r²SCAN gives hexagonal LaTi<sub>3</sub> [P-6m2] a density of states within about 0.2 eV of the Fermi level of 1.097 states/eV per atom, a Drude plasma energy (mean over directions) of 3.884 eV, a Drude plasma energy (in the basal plane) of 4.438 eV, a Drude plasma energy (along c) of 2.424 eV, a resistivity times mean free path, ρλ (mean over directions) of 11.61 10⁻¹⁶ Ω m² and a resistivity times mean free path, ρλ (in the basal plane) of 9.203 10⁻¹⁶ Ω m².
rVV10 gives hexagonal NbWS<sub>2</sub>Te<sub>2</sub> [P-6m2] an energy of formation of -0.56 eV/atom.
HSE06+D3(BJ) predicts that Sn2TiSe4S2 [C2/m] has a theoretical band gap of 0.52 eV.
r²SCAN predicts that tetragonal Ga<sub>2</sub>SbSe<sub>4</sub> [I4/m] has a volume of 26.9 Å³/atom.
optB86b-vdW predicts that ScZn2In [P4/mmm] has an energy of formation of -0.31 eV/atom.
PBEsol predicts that rhombohedral Ir<sub>4</sub>Ni [R-3m] (-3% biaxial strain in the (0001) plane) (remark: without LO-TO splitting) has a top optical phonon of 265 cm-1.
PET-OMat-S (machine-learned potential) predicts that rhombohedral La<sub>2</sub>Rh<sub>3</sub>Al [R-3m] has an elastic constant C44 of 21.97 GPa, a Poisson's ratio (Hill average) of 0.333, a longitudinal speed of sound in a polycrystal of 4.315 km/s, a transverse speed of sound in a polycrystal of 2.162 km/s and an elastic Debye temperature of 268.5 K.
r²SCAN gives Na2CaHfTe4 [P2/m] (-1.6% (001) biaxial strain) an energy relative to the unstrained cell of 3.576 meV/atom and a mean in-plane stress, positive in tension of -1.194 GPa.
r²SCAN predicts that rhombohedral BaSrAuGa [R3m] has a phonon-limited resistivity at 300 K of 72.1 μΩ cm.
LDA predicts that rhombohedral GaAlN<sub>2</sub> [R3m] (at 4 GPa) has a volume of 10.4 Å³/atom.
HSE06 gives AuInAg2 [P4mm] (on the lattice of AuInSn2) a theoretical band gap of 0.00 eV.
r²SCAN predicts that tetragonal HfTiMnNi [P4mm] (remark: without LO-TO splitting) has a top optical phonon of 317 cm-1.